Computed values

* SrYAuSe<sub>3</sub> (Cmcm): r2SCAN+rVV10 average QTAIM charge of Sr 1.53 e, average QTAIM charge of Y 1.96 e, average QTAIM charge of Au -0.28 e, average QTAIM charge of Se -1.07 e
* Sc<sub>6</sub>Sn<sub>2</sub>BiTe<sub>3</sub> (C2/m): r2SCAN+rVV10 average QTAIM charge of Sc 1.54 e, average QTAIM charge of Sn -1.78 e, average QTAIM charge of Bi -1.56 e, average QTAIM charge of Te -1.38 e
* Ta<sub>2</sub>RuPtSn<sub>2</sub> (I-42d): DFT (r2SCAN) average QTAIM charge of Ta 1.39 e, average QTAIM charge of Ru -1.41 e, average QTAIM charge of Pt -1.87 e, average QTAIM charge of Sn 0.25 e
* Sr<sub>2</sub>TiPd<sub>3</sub>Sb<sub>4</sub> (P-4m2): DFT (r2SCAN) average QTAIM charge of Sr 1.44 e, average QTAIM charge of Ti 1.25 e, average QTAIM charge of Pd -0.75 e, average QTAIM charge of Sb -0.47 e
* AlTe (R3m): r2SCAN+rVV10 average QTAIM charge of Te -1.34 e
* barite-type CaSO<sub>4</sub>: DFT (r2SCAN) average QTAIM charge of Ca 1.72 e, average QTAIM charge of S 4.10 e, average QTAIM charge of O -1.45 e
* Na<sub>2</sub>BeSiO<sub>4</sub> (P2<sub>1</sub>/c): DFT (r2SCAN) average QTAIM charge of Na 0.88 e, average QTAIM charge of Be 1.76 e, average QTAIM charge of Si 3.31 e, average QTAIM charge of O -1.71 e
* Rb3CuTe2 (R-3c): r2SCAN+rVV10 average QTAIM charge of Rb 0.78 e, average QTAIM charge of Cu -0.05 e, average QTAIM charge of Te -1.14 e
* Sr<sub>2</sub>ScPt<sub>4</sub>Ge<sub>3</sub> (P-4m2): DFT (r2SCAN) average QTAIM charge of Sr 1.41 e, average QTAIM charge of Sc 1.57 e, average QTAIM charge of Pt -1.20 e, average QTAIM charge of Ge 0.14 e
* MoO4U (No. 65): r2SCAN+U average QTAIM charge of U 2.85 e, average QTAIM charge of Mo 2.04 e, average QTAIM charge of O -1.22 e
* Ni<sub>2</sub>SnSe<sub>3</sub> (R-3m): r2SCAN+rVV10 average QTAIM charge of Ni 0.28 e, average QTAIM charge of Sn 0.70 e, average QTAIM charge of Se -0.42 e
* Mo<sub>5</sub>C<sub>2</sub> (C2/c): DFT (r2SCAN) average QTAIM charge of Mo 0.64 e, average QTAIM charge of C -1.59 e
* RbLiCaI<sub>4</sub> (P2<sub>1</sub>/m): r2SCAN+rVV10 average QTAIM charge of Rb 0.84 e, average QTAIM charge of Li 0.88 e, average QTAIM charge of Ca 1.56 e, average QTAIM charge of I -0.82 e
* MnIn<sub>2</sub>I<sub>4</sub> (P2<sub>1</sub>/m): r2SCAN+U+rVV10 average QTAIM charge of Mn 1.14 e, average QTAIM charge of In 0.67 e, average QTAIM charge of I -0.62 e
* MgZrNiIr (F-43m): DFT (r2SCAN) average QTAIM charge of Mg 1.59 e, average QTAIM charge of Zr 1.64 e, average QTAIM charge of Ni -0.87 e, average QTAIM charge of Ir -2.36 e
* RhNiLaB2C (I-4m2): DFT (r2SCAN) average QTAIM charge of La 1.70 e, average QTAIM charge of Ni -0.05 e, average QTAIM charge of Rh -0.52 e, average QTAIM charge of B 0.62 e, average QTAIM charge of C -2.37 e